DFT results

r²SCAN predicts that interstitial C in GdCo3B2 (P6/mmm) has a C binding energy (one added atom) of -1.43 eV, a relaxation volume of one C interstitial of 10.0 Å^3 and a change in total cell magnetisation on addition of one carbon atom of 1.16 Bohr magnetons.
r²SCAN gives the C interstitial (C_i) in TiNi3-type ThPd3 a C binding energy (one added atom) of -2.69 eV, a relaxation volume of one C interstitial of 12.0 Å^3 and a change in total cell magnetisation on addition of one carbon atom of 0.83 Bohr magnetons.
r²SCAN gives the C interstitial (C_i) in Ni3Ge2 (Pnma, no. 62) a C binding energy (one added atom) of -2.66 eV, a relaxation volume of one C interstitial of 9.5 Å^3 and a change in total cell magnetisation on addition of one carbon atom of 0.00 Bohr magnetons.
r²SCAN gives the C interstitial (C_i) in ZrNi4Si2 (P42/mnm, no. 136) a C binding energy (one added atom) of -1.59 eV, a relaxation volume of one C interstitial of 8.2 Å^3 and a change in total cell magnetisation on addition of one carbon atom of 0.00 Bohr magnetons.